Simulation summary

An O atom (bonded to 4 In; 3.81 Å from the defect) at interstitial H (charge +1; as a hydroxyl; nearest metals In at 2.6 Å, Zn at 2.6 Å, In at 2.7 Å, In at 2.9 Å and In at 3.0 Å) in amorphous In-Zn-O with In:Zn = 1:1 was studied in r2SCAN (remark: not checked against measurements; a learned potential made the glass; includes a lasting rearrangement of the glass; without the cell's charged background, about 0.2 eV higher per unit of positive charge; with the core hole its sign may differ), where its O 1s binding energy shift without final-state effects, relative to the O average in the defect-free film equals -0.46 eV and its change in the atom's initial-state O 1s binding energy on introducing the defect equals 0.19 eV. An O atom (bonded to 1 In and 2 Ga; 3.67 Å from the defect) at interstitial H (charge -1; as a hydroxyl; nearest metals Ga at 2.4 Å, Ga at 2.5 Å, Zn at 2.5 Å, Zn at 2.7 Å and In at 2.9 Å) in InGaZnO4 in a low-density amorphous state at 5.53 g/cm³ was studied in r2SCAN (remark: not checked against measurements; a learned potential made the glass; metals trap two of the electrons, and in HSE06 such forms are almost never as stable as charge +1; includes a lasting rearrangement of the glass; without the cell's charged background, about 0.2 eV higher per unit of positive charge; with the core hole its sign may differ), where its O 1s binding energy shift without final-state effects, relative to the O average in the defect-free film equals 0.77 eV and its change in the atom's initial-state O 1s binding energy on introducing the defect equals 0.02 eV. An O atom (bonded to 1 In and 2 Ga; 2.90 Å from the defect) at an O vacancy (charge 0; the missing O was bonded to 3 Ga; nearest metals Ga at 1.5 Å, Ga at 1.6 Å, Ga at 2.2 Å, Ga at 3.5 Å and Ga at 3.9 Å) in amorphous In-Ga oxide (In:Ga = 1:5) was studied in r2SCAN (remark: not checked against measurements; a learned potential made the glass; with the core hole its sign may differ), where its O 1s binding energy shift without final-state effects, relative to the O average in the defect-free film equals -0.21 eV and its change in the atom's initial-state O 1s binding energy on introducing the defect equals -0.12 eV. An O atom (bonded to 2 In and 1 Ga; 3.66 Å from the defect) at interstitial H (charge +1; as a hydroxyl; nearest metals Ga at 2.5 Å, Ga at 2.6 Å, In at 2.7 Å, In at 3.0 Å and In at 3.0 Å) in amorphous In-Ga oxide (In:Ga = 1:1) was studied in r2SCAN (remark: not checked against measurements; a learned potential made the glass; without the cell's charged background, about 0.2 eV higher per unit of positive charge; with the core hole its sign may differ), where its O 1s binding energy shift without final-state effects, relative to the O average in the defect-free film equals -0.43 eV and its change in the atom's initial-state O 1s binding energy on introducing the defect equals 0.39 eV. Within r2SCAN, an O atom (bonded to 1 Ga and 3 Zn; 3.26 Å from the defect) at an O vacancy (charge +2; the missing O was bonded to 1 In, 1 Ga and 1 Zn; nearest metals In at 2.3 Å, Zn at 2.5 Å, Ga at 2.7 Å, In at 3.4 Å and In at 3.5 Å) in amorphous In-Ga-Zn oxide (In:Ga:Zn = 1:1:4) (remark: not checked against measurements; a learned potential made the glass; without the cell's charged background, about 0.2 eV higher per unit of positive charge; with the core hole its sign may differ) is found to have an O 1s binding energy shift without final-state effects, relative to the O average in the defect-free film of 1.02 eV and a change in the atom's initial-state O 1s binding energy on introducing the defect of 0.18 eV. An O atom (bonded to 2 In and 2 Zn; 3.94 Å from the defect) at interstitial H (charge -1; as a hydroxyl; nearest metals Zn at 2.4 Å, Zn at 2.5 Å, Ga at 2.5 Å, Zn at 2.8 Å and In at 3.1 Å) in amorphous mixed oxide of indium, gallium and zinc in the atomic proportions 1:3:2 was studied in r2SCAN (remark: not checked against measurements; a learned potential made the glass; metals trap two of the electrons, and in HSE06 such forms are almost never as stable as charge +1; includes a lasting rearrangement of the glass; without the cell's charged background, about 0.2 eV higher per unit of positive charge; with the core hole its sign may differ), where its O 1s binding energy shift without final-state effects, relative to the O average in the defect-free film equals -0.02 eV and its change in the atom's initial-state O 1s binding energy on introducing the defect equals -0.09 eV. Within r2SCAN, an O atom (bonded to 1 In, 1 Ga and 2 Zn; 2.36 Å from the defect) at an O vacancy (charge +2; the missing O was bonded to 3 In and 1 Zn; nearest metals In at 2.3 Å, In at 2.4 Å, In at 2.4 Å, Zn at 2.7 Å and Ga at 3.6 Å) in amorphous mixed oxide of indium, gallium and zinc in the atomic proportions 4:1:1 (remark: not checked against measurements; a learned potential made the glass; includes a lasting rearrangement of the glass; without the cell's charged background, about 0.2 eV higher per unit of positive charge; with the core hole its sign may differ) is found to have an O 1s binding energy shift without final-state effects, relative to the O average in the defect-free film of 0.13 eV and a change in the atom's initial-state O 1s binding energy on introducing the defect of 0.45 eV. An O atom (bonded to 3 Ga; 2.53 Å from the defect) at interstitial H (charge +1; as a hydroxyl; nearest metals Ga at 2.5 Å, Ga at 2.5 Å, Ga at 2.7 Å, Ga at 3.3 Å and Ga at 3.5 Å) in amorphous In-Ga oxide (In:Ga = 1:2) was studied in r2SCAN (remark: not checked against measurements; a learned potential made the glass; without the cell's charged background, about 0.2 eV higher per unit of positive charge; with the core hole its sign may differ), where its O 1s binding energy shift without final-state effects, relative to the O average in the defect-free film equals -0.06 eV and its change in the atom's initial-state O 1s binding energy on introducing the defect equals 0.34 eV. Within r2SCAN, an O atom (bonded to 1 In and 3 Zn; 2.88 Å from the defect) at an O vacancy holding two H (charge 0; as two H on metals; the missing O was bonded to 1 In and 3 Zn; nearest metals Zn at 2.0 Å, Zn at 2.1 Å, In at 2.4 Å, Zn at 2.6 Å and Zn at 2.6 Å) in amorphous In-Zn-O with In:Zn = 1:5 (remark: not checked against measurements; a learned potential made the glass; with the core hole its sign may differ) is found to have an O 1s binding energy shift without final-state effects, relative to the O average in the defect-free film of 0.41 eV and a change in the atom's initial-state O 1s binding energy on introducing the defect of -0.09 eV. Within r2SCAN, an O atom (bonded to 3 In; 3.95 Å from the defect) at interstitial H (charge +1; as a hydroxyl; nearest metals In at 2.6 Å, In at 2.7 Å, In at 2.8 Å, Ga at 3.0 Å and In at 3.2 Å) in amorphous mixed oxide of indium, gallium and zinc in the atomic proportions 10:1:1 (remark: not checked against measurements; a learned potential made the glass; without the cell's charged background, about 0.2 eV higher per unit of positive charge; with the core hole its sign may differ) is found to have an O 1s binding energy shift without final-state effects, relative to the O average in the defect-free film of -0.57 eV and a change in the atom's initial-state O 1s binding energy on introducing the defect of 0.28 eV. An O atom (bonded to 1 In and 3 Zn; 3.06 Å from the defect) at an O vacancy (charge +2; the missing O was bonded to 1 In, 1 Ga and 2 Zn; nearest metals Zn at 2.0 Å, Ga at 2.1 Å, In at 2.3 Å, Zn at 2.8 Å and Zn at 3.0 Å) in amorphous mixed oxide of indium, gallium and zinc in the atomic proportions 5:1:6 was studied in r2SCAN (remark: not checked against measurements; a learned potential made the glass; without the cell's charged background, about 0.2 eV higher per unit of positive charge; with the core hole its sign may differ), where its O 1s binding energy shift without final-state effects, relative to the O average in the defect-free film equals 0.02 eV and its change in the atom's initial-state O 1s binding energy on introducing the defect equals 0.04 eV. An O atom (bonded to 2 Ga and 2 Zn; 3.91 Å from the defect) at an O vacancy holding one H (charge -1; as H on metal; the missing O was bonded to 2 Ga and 1 Zn; nearest metals In at 1.8 Å, Zn at 2.1 Å, Ga at 2.7 Å, In at 3.0 Å and Ga at 3.1 Å) in amorphous mixed oxide of indium, gallium and zinc in the atomic proportions 1:1:2 was studied in r2SCAN (remark: not checked against measurements; a learned potential made the glass; it may ionize in a larger cell; metals trap two of the electrons, and in HSE06 such forms are almost never as stable as charge +1; without the cell's charged background, about 0.2 eV higher per unit of positive charge; with the core hole its sign may differ), where its O 1s binding energy shift without final-state effects, relative to the O average in the defect-free film equals 1.28 eV and its change in the atom's initial-state O 1s binding energy on introducing the defect equals -0.08 eV. Within r2SCAN, an O atom (bonded to 3 In and 1 Zn; 3.80 Å from the defect) at an O vacancy holding two H (charge +2; as one H on metal and a hydroxyl; the missing O was bonded to 2 In and 1 Zn; nearest metals In at 2.0 Å, In at 2.1 Å, Zn at 2.3 Å, In at 3.2 Å and Zn at 3.3 Å) in amorphous mixed oxide of indium, gallium and zinc in the atomic proportions 5:1:3 (remark: not checked against measurements; a learned potential made the glass; without the cell's charged background, about 0.2 eV higher per unit of positive charge; with the core hole its sign may differ) is found to have an O 1s binding energy shift without final-state effects, relative to the O average in the defect-free film of 0.18 eV and a change in the atom's initial-state O 1s binding energy on introducing the defect of 0.13 eV. Within r2SCAN, an O atom (bonded to 1 In, 1 Ga and 2 Zn; 3.49 Å from the defect) at interstitial H (charge +1; as a hydroxyl; nearest metals Ga at 2.3 Å, Ga at 2.5 Å, Ga at 2.5 Å, In at 2.6 Å and Zn at 3.0 Å) in amorphous mixed oxide of indium, gallium and zinc in the atomic proportions 2:2:1 (remark: not checked against measurements; a learned potential made the glass; without the cell's charged background, about 0.2 eV higher per unit of positive charge; with the core hole its sign may differ) is found to have an O 1s binding energy shift without final-state effects, relative to the O average in the defect-free film of 0.34 eV and a change in the atom's initial-state O 1s binding energy on introducing the defect of 0.52 eV. An O atom (bonded to 2 In and 1 Ga; to 3 In and 1 Ga without the defect; 2.81 Å from the defect) at interstitial H (charge -1; as a hydroxyl; nearest metals In at 2.6 Å, In at 2.6 Å, Ga at 2.6 Å, In at 3.0 Å and In at 3.1 Å) in amorphous mixed oxide of indium, gallium and zinc in the atomic proportions 2:1:1 was studied in r2SCAN (remark: not checked against measurements; a learned potential made the glass; it may ionize in a larger cell; metals trap two of the electrons, and in HSE06 such forms are almost never as stable as charge +1; includes a lasting rearrangement of the glass; without the cell's charged background, about 0.2 eV higher per unit of positive charge; with the core hole its sign may differ), where its O 1s binding energy shift without final-state effects, relative to the O average in the defect-free film equals -0.01 eV and its change in the atom's initial-state O 1s binding energy on introducing the defect equals -0.09 eV. An O atom (bonded to 3 In and 1 Zn; 3.85 Å from the defect) at interstitial H (charge +1; as a hydroxyl; nearest metals In at 2.4 Å, In at 2.5 Å, In at 2.6 Å, In at 2.8 Å and In at 3.3 Å) in amorphous In-Zn-O with In:Zn = 5:1 was studied in r2SCAN (remark: not checked against measurements; a learned potential made the glass; without the cell's charged background, about 0.2 eV higher per unit of positive charge; with the core hole its sign may differ), where its O 1s binding energy shift without final-state effects, relative to the O average in the defect-free film equals 0.53 eV and its change in the atom's initial-state O 1s binding energy on introducing the defect equals 0.26 eV. An O atom (bonded to 3 In and 1 Ga; 3.28 Å from the defect) at an O vacancy (charge 0; the missing O was bonded to 4 In; nearest metals In at 1.9 Å, In at 2.1 Å, In at 2.2 Å, In at 2.6 Å and In at 3.6 Å) in amorphous In-Ga-O with In:Ga = 2:1 was studied in r2SCAN (remark: not checked against measurements; a learned potential made the glass; it may ionize in a larger cell; with the core hole its sign may differ), where its O 1s binding energy shift without final-state effects, relative to the O average in the defect-free film equals 0.09 eV and its change in the atom's initial-state O 1s binding energy on introducing the defect equals 0.09 eV. An O atom (bonded to 3 Ga; 3.50 Å from the defect) at an O vacancy holding one H (charge +1; as H on metal; the missing O was bonded to 4 Ga; nearest metals Ga at 1.8 Å, Ga at 2.1 Å, Ga at 2.2 Å, Ga at 2.3 Å and Ga at 3.4 Å) in amorphous Ga2O3 (a-Ga2O3) was studied in r2SCAN (remark: not checked against measurements; a learned potential made the glass; without the cell's charged background, about 0.2 eV higher per unit of positive charge; with the core hole its sign may differ), where its O 1s binding energy shift without final-state effects, relative to the O average in the defect-free film equals 0.04 eV and its change in the atom's initial-state O 1s binding energy on introducing the defect equals 0.13 eV. Within r2SCAN, an O atom (bonded to 2 In and 2 Zn; 2.85 Å from the defect) at an O vacancy (charge 0; the missing O was bonded to 4 Zn; nearest metals Zn at 1.5 Å, Zn at 1.9 Å, Zn at 2.2 Å, Zn at 2.3 Å and Zn at 3.3 Å) in amorphous In-Zn-O with In:Zn = 1:3 (remark: not checked against measurements; a learned potential made the glass; includes a lasting rearrangement of the glass; with the core hole its sign may differ) is found to have an O 1s binding energy shift without final-state effects, relative to the O average in the defect-free film of -0.01 eV and a change in the atom's initial-state O 1s binding energy on introducing the defect of 0.20 eV. An O atom (bonded to 2 In, 1 Ga and 1 Zn; 3.27 Å from the defect) at an O vacancy (charge 0; the missing O was bonded to 1 In, 1 Ga and 1 Zn; nearest metals Ga at 1.4 Å, Zn at 2.0 Å, In at 2.0 Å, In at 3.3 Å and Zn at 3.4 Å) in amorphous In-Ga-Zn oxide (In:Ga:Zn = 2:3:1) was studied in r2SCAN (remark: not checked against measurements; a learned potential made the glass; with the core hole its sign may differ), where its O 1s binding energy shift without final-state effects, relative to the O average in the defect-free film equals 0.00 eV and its change in the atom's initial-state O 1s binding energy on introducing the defect equals -0.14 eV. An O atom (neighbours Ga at 1.85 Å (which has 4 O), In at 2.10 Å (5 O), In at 2.19 Å (6 O)) in amorphous In-Ga-Zn oxide (In:Ga:Zn = 3:1:1) (defect-free, quenched sample 2) was studied in r2SCAN (remark: not checked against measurements; a learned potential made the glass), where its O 1s binding energy shift without final-state effects, relative to the O average in the defect-free film equals 0.23 eV. Within r2SCAN, an O atom (bonded to 3 In; 3.55 Å from the defect) at interstitial H (charge +1; as a hydroxyl; nearest metals In at 2.7 Å, In at 2.7 Å, In at 2.8 Å, In at 3.1 Å and In at 3.3 Å) in amorphous In2O3 (remark: not checked against measurements; a learned potential made the glass; includes a lasting rearrangement of the glass; without the cell's charged background, about 0.2 eV higher per unit of positive charge; with the core hole its sign may differ) is found to have an O 1s binding energy shift without final-state effects, relative to the O average in the defect-free film of -0.41 eV and a change in the atom's initial-state O 1s binding energy on introducing the defect of -0.01 eV. An O atom (bonded to 3 In and 1 Ga; 3.30 Å from the defect) at an O vacancy (charge 0; the missing O was bonded to 2 In and 2 Ga; nearest metals In at 1.9 Å, Ga at 2.2 Å, In at 2.3 Å, Ga at 2.4 Å and In at 2.9 Å) in amorphous mixed oxide of indium, gallium and zinc in the atomic proportions 3:2:1 was studied in r2SCAN (remark: not checked against measurements; a learned potential made the glass; with the core hole its sign may differ), where its O 1s binding energy shift without final-state effects, relative to the O average in the defect-free film equals 0.24 eV and its change in the atom's initial-state O 1s binding energy on introducing the defect equals 0.04 eV. Within r2SCAN, an O atom (bonded to 1 In and 2 Zn; 2.72 Å from the defect) at interstitial H (charge -1; as H on metal; nearest metals Zn at 1.7 Å, In at 1.9 Å, Ga at 2.4 Å, Zn at 3.2 Å and In at 3.3 Å) in amorphous In-Ga-Zn oxide (In:Ga:Zn = 3:1:2) (remark: not checked against measurements; a learned potential made the glass; usually not the lowest form at this charge; without the cell's charged background, about 0.2 eV higher per unit of positive charge; with the core hole its sign may differ) is found to have an O 1s binding energy shift without final-state effects, relative to the O average in the defect-free film of -0.17 eV and a change in the atom's initial-state O 1s binding energy on introducing the defect of -0.20 eV.